First-principles data

Rh3 Sn1 (I4/mmm); DFT-PBEsol (remark: without LO-TO splitting); highest phonon wavenumber at q = 0 (without LO–TO splitting) 226 1/cm
Al1 Ga1 Mg1 S1 Se1 Te2 (P1); DFT-PBEsol; orientationally averaged effective hole mass (harmonic average) 0.794 m_0; Voigt–Reuss–Hill shear modulus 16.76 GPa; Young's modulus (Voigt–Reuss–Hill average) 42.85 GPa; highest Gamma-point phonon wavenumber of the calculated cell 398.8 1/cm; mixing enthalpy with respect to P1 MgGaAlSe2Te2 and P1 MgGaAlS2Te2 0.655 meV/atom; isotropic Poisson ratio (VRH) 0.278